Calculated properties

Formula & Symmetry & System & Method & Volume per atom [Å3/atom] \\
\hline
NaAuF$_6$ & R$\bar{3}$m & at 1.5 GPa & r2SCAN & 12.9 \\